First-principles data

Ba₂N (barium nitride) (space group R3̄m, no. 166), (112̄0)-oriented surface, slab thickness = 9.9 Å
functional: PET-OMAD-S (machine-learned potential)
surface energy per unit area: 0.24 J/m2

Na3AgIn2 (space group Fd-3m), neutral Na-on-In antisite, 24-atom cell, from the pure elements
functional: DFT-LDA
remark: doubtful: it includes the strain energy of another functional's geometry
ΔEf: 0.57 eV

LiCoAs (space group P4/nmm), (100) surface, 9.4 Å film
functional: WC
remark: doubtful: it includes the strain energy of another functional's geometry
surface energy per unit area: 1.23 J/m2

ZrPtS₂Se₂ (space group P3m1, no. 156), Br_S center (next to 3 Zr), 1 in every 8 substituted
functional: r2SCAN+rVV10
electronic density of states near the Fermi level (within about 0.4 eV): 0.203 states/eV per atom